Formula & Case & Functional & Remark & Result \\
\hline
amorphous phase of In-Ga-Zn-O with 1:3:2 cation stoichiometry & O atom (neighbours Ga at 1.87 Å (which has 4 O), Zn at 2.13 Å (5 O), Ga at 2.19 Å (5 O), In at 2.26 Å (6 O); 2.6 Å from the defect) at an O vacancy (charge +2; the missing O was bonded to 1 In and 2 Ga; nearest metals In at 2.2 Å, Ga at 2.4 Å, Ga at 2.8 Å, Ga at 2.9 Å and Zn at 3.0 Å), broadened by 1 eV, energy scale aligned to the experimental peak of ZnO & r²SCAN with half a core hole & such values missed their lab check; a learned potential made the glass & oxygen K-edge XAS onset (0.25 Mb cross-section threshold) 531.86 eV; absorption-weighted mean photon energy ⟨E⟩ at the O K edge from 528 to 548 eV 538.99 eV; position of the 1st of 4 absorption peaks at the O K edge 533.7 eV; energy position of oxygen K-edge XANES peak 2 of 4 536.9 eV; O K-edge absorption peak energy (3rd of 4 peaks) 540.6 eV; E_peak (O K-edge XAS, peak 4 of 4) 542.8 eV \\
amorphous phase of In-Ga-Zn-O with 2:1:1 cation stoichiometry & O atom (neighbours Ga at 1.89 Å (which has 4 O), In at 2.09 Å (5 O), In at 2.11 Å (5 O)), defect-free quenched configuration #6, spectral broadening 1 eV, measured ZnO peak used as the energy calibration standard & r²SCAN with a full core hole & such values missed their lab check; a learned potential made the glass & oxygen K-edge XAS onset (0.25 Mb cross-section threshold) 531.82 eV; absorption-weighted mean photon energy ⟨E⟩ at the O K edge from 528 to 548 eV 538.55 eV; position of the 1st of 2 absorption peaks at the O K edge 533.0 eV; energy position of oxygen K-edge XANES peak 2 of 2 537.9 eV \\
amorphous phase of In-Ga-Zn-O with 1:3:6 cation stoichiometry & O atom (neighbours Zn at 1.95 Å (which has 4 O), Ga at 1.96 Å (3 O), Zn at 1.98 Å (4 O), In at 2.21 Å (5 O); 3.21 Å from the defect) at an O vacancy (charge 0; the missing O was bonded to 1 Ga and 2 Zn; nearest metals Zn at 1.3 Å, Ga at 1.6 Å, Ga at 2.8 Å, Zn at 2.9 Å and Zn at 3.4 Å), broadened by 1 eV, energy scale aligned to the experimental peak of ZnO & r²SCAN with a full core hole & such values missed their lab check; a learned potential made the glass & oxygen K-edge XAS onset (0.25 Mb cross-section threshold) 532.24 eV; absorption-weighted mean photon energy ⟨E⟩ at the O K edge from 528 to 548 eV 538.55 eV; position of the 1st of 2 absorption peaks at the O K edge 535.8 eV; energy position of oxygen K-edge XANES peak 2 of 2 537.5 eV \\
amorphous oxide of In and Ga in the atomic ratio 1:2 & O atom (neighbours Ga at 1.84 Å (which has 4 O), Ga at 1.87 Å (5 O), Ga at 1.91 Å (4 O)), defect-free quenched configuration #8, spectral broadening 1 eV, measured ZnO peak used as the energy calibration standard & LAK with a full core hole on r²SCAN geometries & such values missed their lab check; a learned potential made the glass & oxygen K-edge XAS onset (0.25 Mb cross-section threshold) 533.43 eV; absorption-weighted mean photon energy ⟨E⟩ at the O K edge from 528 to 548 eV 538.89 eV; E_peak of the O K-edge absorption (single peak) 535.8 eV \\
reduced-density amorphous InGaZnO4 (ρ = 5.24 g cm⁻³) & mean spectrum of 8 random O atoms, defect-free quenched configuration #7, spectral broadening 1 eV, measured ZnO peak used as the energy calibration standard & r²SCAN with half a core hole & such values missed their lab check; a learned potential made the glass & oxygen K-edge XAS onset (0.25 Mb cross-section threshold) 532.44 eV; absorption-weighted mean photon energy ⟨E⟩ at the O K edge from 528 to 548 eV 539.10 eV; E_peak of the O K-edge absorption (single peak) 538.2 eV \\
amorphous oxide of In and Zn in the atomic ratio 1:2 & O atom (neighbours Zn at 2.02 Å (which has 4 O), Zn at 2.06 Å (4 O), Zn at 2.09 Å (4 O), In at 2.12 Å (5 O); 2.34 Å from the defect) at an O vacancy (charge +2; the missing O was bonded to 3 In and 2 Zn; nearest metals Zn at 2.2 Å, In at 2.4 Å, In at 2.4 Å, Zn at 2.4 Å and In at 2.6 Å), broadened by 1 eV, energy scale aligned to the experimental peak of ZnO & r²SCAN with a full core hole & such values missed their lab check; a learned potential made the glass & oxygen K-edge XAS onset (0.25 Mb cross-section threshold) 531.71 eV; absorption-weighted mean photon energy ⟨E⟩ at the O K edge from 528 to 548 eV 538.53 eV; position of the 1st of 2 absorption peaks at the O K edge 533.8 eV; energy position of oxygen K-edge XANES peak 2 of 2 544.7 eV \\
amorphous Ga-Zn oxide (Ga:Zn = 2:1) & O atom (neighbours Ga at 1.85 Å (which has 4 O), Ga at 1.87 Å (4 O), Ga at 1.92 Å (4 O); 3.99 Å from the defect) at an O vacancy (charge +2; the missing O was bonded to 2 Ga and 1 Zn; nearest metals Ga at 2.1 Å, Zn at 2.1 Å, Ga at 2.5 Å, Zn at 2.8 Å and Ga at 3.1 Å), 1 eV broadening, energy scale calibrated to ZnO's measured peak & LAK with a full core hole on r²SCAN geometries & such values missed their lab check; a learned potential made the glass; includes a lasting rearrangement of the glass & oxygen K-edge XAS onset (0.25 Mb cross-section threshold) 532.87 eV; absorption-weighted mean photon energy ⟨E⟩ at the O K edge from 528 to 548 eV 539.00 eV; position of the 1st of 2 absorption peaks at the O K edge 535.9 eV; energy position of oxygen K-edge XANES peak 2 of 2 543.8 eV \\